[PET-OMat-S (machine-learned potential)] CaHg3STe3 (Amm2): formation energy = -0.38 eV/atom
[DFT (PBEsol)] orthorhombic GaVO4 (Cmmm, no. 65): formation energy = -2.10 eV/atom
[DFT (LDA)] Ag3BrI2 (Imm2) (remark: doubtful: it includes the strain energy of another functional's geometry): formation energy = -0.41 eV/atom
[hybrid DFT (HSE06)] monoclinic InSbSTe2 (Cm, no. 8) (remark: doubtful: it includes the strain energy of another functional's geometry): formation energy = 0.07 eV/atom
[RPA@PBEsol] WRhNi2 (P4/mmm) (remark: doubtful: it includes the strain energy of another functional's geometry): formation energy = 0.00 eV/atom
[rMS-RPBEl] trigonal TiTa2S2Se4 (P3m1, no. 156) (remark: doubtful: it includes the strain energy of another functional's geometry): formation energy = -0.83 eV/atom
[PET-OMat-S (machine-learned potential)] tetragonal ordered Si0.125Ge0.875 (P-4m2, no. 115): formation energy = 0.01 eV/atom
[rev-vdW-DF2] rhombohedral Au2CuSn (R3m, no. 160) (remark: doubtful: it includes the strain energy of another functional's geometry): formation energy = -0.03 eV/atom
[MS2] tetragonal Li2CuPS4 (I-42m, no. 121) (remark: doubtful: it includes the strain energy of another functional's geometry): formation energy = -0.75 eV/atom
[DFT (PBEsol)] rhombohedral ordered Mg0.8Hg0.2Te (R-3m, no. 166): formation energy = -0.64 eV/atom
[r2SCAN+D3(BJ)] monoclinic TaNb2Se6H3 (Cc, no. 9): formation energy = -0.87 eV/atom
[DFT (PBEsol)] orthorhombic Ag3PtCu2Al10 (Amm2, no. 38): formation energy = -0.13 eV/atom